Q: What does rVV10 give for Mg2PbSiBi4 [I-4]?
A: The DOS within ~0.2 eV of EF is 0.100 states/eV per atom.

Task: estimate the SevenNet-l3i5 (machine-learned potential) result for Ba2SrRuSe6 [I4/m].
Answer: E_form -1.14 eV per atom

Q: What does MACE-MPA-0 (machine-learned potential) give for HfTiNbN3 [I4mm]?
A: The shear modulus (VRH average) is 109.8 GPa, the Young's modulus (Voigt–Reuss–Hill average) is 289.9 GPa, the elastic tensor component C11 is 461.2 GPa, the elastic tensor component C12 is 255.1 GPa, the elastic tensor component C13 is 162.1 GPa and the elastic tensor component C33 is 379.4 GPa.

Task: estimate the HSE06 result for WS3 [Im-3].
Answer: average volume per atom 18.6 Å³/atom

Q: What does HSE06 give for SrIn5 [P6/mmm] (+2.25% [11-20]/[0001] shear strain) (remark: without LO-TO splitting)?
A: The top zone-centre optical mode is 128 1/cm.

Q: What does rev-vdW-DF2 give for W4GeSi7 [P4mm]?
A: The E_form is -0.26 eV per atom.

Task: estimate the HSE03 result for TaTiSi [I4/mmm] (on the lattice of ZrTiSi).
Answer: DOS within ~0.2 eV of EF 0.541 states/eV per atom

Task: estimate the HSE06 result for ScIrPtSn [I-4m2].
Answer: average volume per atom 16.8 Å³/atom